Computed values

Q: What does transition-state theory on HSE06-D3(BJ)//r2SCAN+rVV10 give for the reaction O-H* + HfCp(NMe2)3 → O-Hf(C5H5)(NMe2)2* + HNMe2 (HfCp(NMe2)3 = (cyclopentadienyl)tris(dimethylamido)hafnium) at a full inhibitor layer of butyl(dimethylamino)dimethylsilane (bound by SiMe2(nBu)(NMe2) + H* → SiC6H15* + C2H7N; 2.1 per nm²), less one molecule per cell, on a-SiO2 with a surface OH coverage of 4.1 per nm² (1.45 nm² supercell, gas pressure 10 Pa) (remark: not checked against measurements; an unconfirmed saddle; one patch of a glass that a learned potential made; the slab has a lower form; with estimated vibrations)?
A: The common logarithm of the net per-site reaction rate in s⁻¹ at 150 °C, competition from other reactions ignored is 4.1, the common logarithm of the net per-site reaction rate in s⁻¹ at 250 °C, competition from other reactions ignored is 4.1 and the common logarithm of the net per-site reaction rate in s⁻¹ at 350 °C, competition from other reactions ignored is 3.7.

Task: estimate the ωB97M-V//r2SCAN+rVV10 result for the reaction Ru(tmm)(CO)3 → Ru(tmm)(CO)2* + CO (Ru(tmm)(CO)3 = tricarbonyl(trimethylenemethane)ruthenium) at a full inhibitor layer of acetylacetone (enol) (bound by Hacac + OH* → C5H7O2* + H2O; 3.0 per nm²), less one molecule per cell, on hydroxylated monoclinic ZrO2(-111), with 4.5 bridging OH per nm² (1.33 nm² cell) (remark: not checked against measurements; a spectator ligand has slipped on or left its metal; the reference layer relaxed to a lower form).
Answer: saddle-point energy relative to the isolated reactants 1.28 eV, Ea from the adsorbed state 1.96 eV, shift of the transition-state energy by the inhibitor, inhibited less uninhibited surface, each at its best site 0.60 eV, reaction energy before product desorption, relative to the separated reactants 0.81 eV and reaction energy between isolated reactants and isolated products 1.01 eV

Task: estimate the rev-vdW-DF2//r2SCAN+rVV10 result for NO adsorbate on a clean bixbyite Y2O3(111) slab (molecular adsorbate, areal density 0.52 nm⁻²) (remark: not checked against measurements).
Answer: adsorbate binding energy Eb (more negative = stronger binding) -0.61 eV

Task: estimate the B2GP-PLYP-D3(BJ)//ωB97X-D3(BJ) result for the gas-phase dissociation SiMe(OSiH3) → SiMe + SiH3O (remark: not checked against measurements).
Answer: BDE(0 K) 5.44 eV

Task: estimate the r2SCAN ΔSCF on r2SCAN+rVV10 geometries result for a Hf atom (bonded to 4 Cl, and to 2 Ru of the surface) of intact adsorbed HfCl4 on clean Ru(0001) (adsorbed at a surface density of 0.99 × 10¹⁴ per cm²) (remark: not checked against measurements; less sure for a transition metal in a compound).
Answer: EB(Hf 4f7/2) + Φ(adsorbate-free surface) − EB(Hf 4f7/2 of Hf bonded to 4 Cl in gas-phase HfCl4) -3.65 eV, hafnium 4f7/2 chemical shift (initial-state part, relative to hafnium bonded to 4 Cl in HfCl4 vapour, after adding the work function of the surface without adsorbates) -0.73 eV and Hf 4f7/2 binding-energy shift due to final-state effects, relative to hafnium bonded to 4 chlorine atoms in gaseous HfCl4, after adding the work function of the surface without adsorbates -2.92 eV

Task: estimate the ωB97M-V//r2SCAN+rVV10 result for the reaction O-H* + HfCl4 → O-HfCl3* + HCl on amorphous Si2N2O with 1.7 NH2, 3.4 OH and 3.4 NH per nm² (1.18 nm² cell) (remark: r2SCAN+rVV10 missed its lab check on barriers; includes a surface proton's move; its edge-sharing tetrahedra may be unusually reactive; one patch of a glass that a learned potential made; the saddle may be that of another motion; the slab has a lower form).
Answer: Ea from the adsorbed state 1.02 eV

Task: estimate the r2SCAN+rVV10 result for the reaction MeSH → SMe* + H* (by S-H scission; MeSH = methanethiol) on a-HfO2 with a surface OH coverage of 6.7 per nm² (A = 1.19 nm² per cell) (remark: one patch of a glass that a learned potential made; other bonds change too).
Answer: H–O separation at the saddle point for the bond that forms 1.31 Å, S–Hf separation at the saddle point for the bond that forms 2.81 Å, S–H separation at the saddle point for the bond that breaks 1.58 Å and lower bound on the magnitude of the imaginary vibrational frequency at the transition state 607 cm⁻¹

Q: What does vdW-DF2 give for BCl3/β-Mo2N(001) (clean surface) (coverage 0.69 per nm², reacted: split into B (on Mo) and 3 × Cl (on Mo), 3 B-Cl bonds opened) (remark: the same calculation in r2SCAN+rVV10 missed its lab check; the surface is metastable, as it has a lower form; other products may be lower)?
A: The reactive adsorption energy from the gas (negative if exothermic) is -4.50 eV.